First-principles data

| compound | space group | method | minimum center-to-center spacing of two waveguides at a wavelength of 1550 nm [nm] |
|---|---|---|---|
| Ag2HgSiSe3S | Cm, No. 8 | MPB, on r²SCAN+rVV10 with the gap of HSE06 | 1304 |
| Ga2GeSe | I-42d | MPB, on r²SCAN with the gap of HSE06 | 984 |
| ordered ZnSe0.875S0.125 | F-43m, No. 216 | MPB, on r²SCAN with the gap of HSE06 | 1676 |
| ScInTe3 | R3m, No. 160 | MPB, on r²SCAN+rVV10 with the gap of HSE06 | 1109 |
| ZnAlBS4 | I-4, No. 82 | MPB, on r²SCAN+rVV10 with the gap of HSE06 | 1900 |
| CuPt-ordered InGaP2 | R3m | MPB, on r²SCAN with the gap of HSE06 | 1186 |
| AgMgGaSe3 | C222, No. 21 | MPB, on r²SCAN+rVV10 with the gap of HSE06 | 1610 |
| AgHgSeF | Pmma, No. 51 | MPB, on r²SCAN with the gap of HSE06 | 1533 |